First-principles data

According to harmonic transition-state theory on rev-vdW-DF2, the loss of one H atom from adsorbed CH3CHCHC to the Ir(211) surface, leaving CH2CHCHC* and H* (remark: this method missed its lab check on barriers) has a base-10 logarithm of the forward reaction rate constant in s⁻¹ at 200 °C of 7.7, a base-10 logarithm of the forward reaction rate constant in s⁻¹ at 300 °C of 8.5, a base-10 logarithm of the forward reaction rate constant in s⁻¹ at 400 °C of 9.1 and a log10 of the site-normalized backward rate constant in s⁻¹ at unit coverages, 300 °C of 2.5.

At the ωB97M-V/SMD//B3LYP-D4 with 12 explicit outer waters and a learned potential's vibrations level, the aqueous conversion of [Ni(C10H12N2O8)(H2O)]²⁻ (octahedral, triplet, ligand bound by 2 amine N and 3 carboxyl O) to [Ni(C10H12N2O8)]²⁻ (octahedral, triplet, ligand bound by 2 amine N and 4 carboxyl O) (balanced by liquid water; ligand, in any protonation state: ethylenediaminetetraacetate) (remark: not checked against measurements; unsure by about 10 kJ/mol; a species may have a lower form) shows a change in standard Gibbs free energy at 25 °C of 4.0 kJ/mol.

According to ωB97M-V//ωB97X-D3(BJ), the gas-phase dissociative electron attachment e⁻ + Te(NMe2)2 → Te(NMe2)⁻ + NMe2 (remark: not checked against measurements) has a thermodynamic threshold (T = 0 K) of 0.12 eV.

At the RPBE//rev-vdW-DF2 level, the reaction Ni(Cp)* → Ni* + (Cp)* on Si-terminated NiSi2(111) shows an E_TS − E_IS, with the adsorbed reactant as initial state of 0.51 eV.

According to r2SCAN-D4//ωB97X-D3(BJ), the process e⁻ + Ru(O2CH)2 → Ru(O2CH)⁻ + O2CH (DEA, gas phase) (remark: not checked against measurements) has a thermodynamic threshold (T = 0 K) of 3.22 eV.

According to r2SCAN+rVV10 on rev-vdW-DF2 geometries, an ordered monolayer of the thiol C18H38S (R-SH → RS* + H*, R = octadecyl, H* on a surface anion) on bare GaN(10-10) (2.43 molecules per nm², 2 per cell) (remark: this kind of calculation missed its lab check; such changes were mostly too negative) has a work function change upon coating (vacuum level shift, no band bending) of -0.75 eV.

At the r2SCAN+rVV10 level, butanethiol adsorbed on θ-TaN(0001), with a full layer of NH in the places of the next N (supercell area of 0.89 nm²) (remark: a structure isn't fully relaxed) shows a minimum distance between hydrogen atoms of the molecule and surface hydrogen atoms of 1.95 Å and a q_Bader of the adsorbed molecule of -0.02 e.

According to rev-vdW-DF2, the reaction cyclo[CCHCHCHCH]* → cyclo[CCCHCHCH]* + H* on Al/Sc-terminated Al3Sc(111) precovered with 13.8 Al per nm² (A = 1.16 nm²) has a d(C–H) at the transition state for the bond being cleaved of 1.61 Å, a rigid-slab imaginary frequency at the first-order saddle point, given as a positive number of 959 cm⁻¹, a net QTAIM charge on the adsorbate in the transition state of -2.36 e and a ZPE correction to the forward barrier of -0.20 eV.